Simulation summary

Within DFT-LDA, monoclinic Hf₄Se₂TeS₅ (space group Cm) is found to have a cell volume per atom of 23 Å^3/atom. Within DFT-LDA, monoclinic NbTe2 (space group C2/m) (+2.25% uniaxial strain along [010]) is found to have a near-Fermi-level density of states (DOS, window half-width ≈ 0.2 eV) of 0.452 states/eV per atom, an E(ε) − E(0) of 3.715 meV/atom and a uniaxial stress σ (positive in tension) of 2.148 GPa.